Computed values

DFT (PBEsol) gives Zn impurity at a Σ19 [1-10](331) symmetric tilt GB in fcc Cu (one solute per 1.11 nm² of boundary area) (remark: the same calculation in r2SCAN missed its lab check) a segregation energy at the preferred site with respect to the substitutional position in bulk Cu (negative = exothermic) of -0.08 eV.